Computed values

the gas-phase ion-pair formation e⁻ + acnac → CH3NCCHC(O)CH3⁺ + CH3⁻ + e⁻ (parent molecule: the neutral radical of the 4-methylamino-3-penten-2-onato ligand) was studied in r2SCAN-D4//ωB97X-D3(BJ) (remark: not checked against measurements), where its thermochemical threshold at 0 K equals 9.65 eV.
A C atom (in C6H18HfN3; bonded to 3 H and N; C-N 1.44 Å) of the adsorbed product of the step Hf(NMe2)4 → Hf(NMe2)3* + NMe2* on adsorbate-free Ru (0001) facet (0.99 nm⁻² coverage) was studied in r2SCAN+rVV10 (remark: the product may have lower forms), where its minimum C–H bond length equals 1.09 Å, its longest C–H bond length equals 1.10 Å and its perpendicular height above the outermost heavy atom of the adsorbate-free substrate equals 4.0 Å.
the transition state of the gas-phase ligand exchange TiF4 + BCl3 → TiClF3 + BCl2F (singlet path) was studied in ωB97X-D3(BJ), where its bond-forming B···F distance equals 1.91 Å and its forming-bond B-F Mayer BO equals 0.32.
A Zn atom (neighbours O at 1.92, 1.94, 2.01 and 2.07 Å; H at 1.83 Å; nearest metal Zn at 2.90 Å; 1.83 Å from the defect) at interstitial H (charge 0; as H on metal; nearest metals Zn at 1.8 Å, Ga at 2.2 Å, Zn at 2.4 Å, Zn at 2.6 Å and Ga at 2.7 Å) in amorphous InGaZnO<sub>4</sub> generated with a cooling rate of 3 K/ps was studied in LAK on r2SCAN geometries (remark: a learned potential made the glass; this form is never the stable one in HSE06), where its s-projected atomic spin population (PAW sphere) equals -0.011 electrons, its spin-up minus spin-down p occupancy of the atom's PAW sphere equals -0.002 electrons and its local d spin magnetization in the PAW sphere equals 0.065 electrons.
Within HSE06, a Si atom (bonded to 1 O at 1.64 Å and 3 Si at 2.44 to 2.48 Å; 1.4 Å from the defect's centre; 1.3 Å into the Si from the interface) at an O vacancy (charge 0; 0.9 Å into the Si from the interface) in a stack of SiO2 on Si(001) (model 2) (remark: one small model of the interface) is found to have an IAO partial charge on Si in the ground state of 0.57 e.
Within r2SCAN, a Ga atom (bonded to 4 O; 3.98 Å from the defect) at interstitial H (charge -1; as H on metal; nearest metals Ga at 1.6 Å, Ga at 2.1 Å, Ga at 2.8 Å, Ga at 2.8 Å and Ga at 3.5 Å) in amorphous form of Ga<sub>2</sub>O<sub>3</sub> (remark: not checked against measurements; a learned potential made the glass; usually not the lowest form at this charge; without the cell's charged background, about 0.2 eV higher per unit of positive charge; with the core hole its sign may differ) is found to have an initial-state chemical shift of the Ga 1s binding energy from its mean in the defect-free film of -0.08 eV and an initial-state Ga 1s core-level shift (CLS) from the same atom's binding energy in the pristine structure of -0.09 eV.
Within r2SCAN, In-W-O in the amorphous phase, cation composition In:W = 5:1 (remark: a learned potential made the glass; not checked against measurements) is found to have a share of linked metal-oxygen polyhedra that share a corner of 69 %, a share of linked metal-oxygen polyhedra that share an edge of 30 % and a share of linked metal-oxygen polyhedra that share a face of 1 %.
Within transition-state theory on HSE06-D3(BJ)//r2SCAN+rVV10, the reaction OH* + BuCCH → C6H9* + H2O (BuCCH = 1-hexyne) on amorphous SiO<sub>2</sub> with a methylated surface, used as a model of SiOCH, having 2.8 Si-CH<sub>3</sub> and 1.4 OH per square nanometer (supercell area 1.45 nm², p<sub>gas</sub> = 10 Pa) (remark: r2SCAN+rVV10 missed its lab check on sticking probabilities; one patch of a glass that a learned potential made; the slab may have a lower form; with estimated vibrations) is found to have a log10 of the net turnover frequency in s⁻¹ at 150 °C, neglecting competing reactions of -19.6, a log10 of the net turnover frequency in s⁻¹ at 250 °C, neglecting competing reactions of -16.1, a log10 of the net turnover frequency in s⁻¹ at 350 °C, neglecting competing reactions of -13.6 and a log10 of the net turnover frequency in s⁻¹ at 450 °C, neglecting competing reactions of -11.9.